DFT results

Q: What does DFT-PBEsol give for Mn3FePb2F12 (space group C2)?
A: The net spin moment is 1.06 μB per atom.

Task: estimate the DFT (r2SCAN) result for rhombohedral V-Ti-Al compound VTi5Al2 (space group R-3m).
Answer: net spin moment 0.51 μB per atom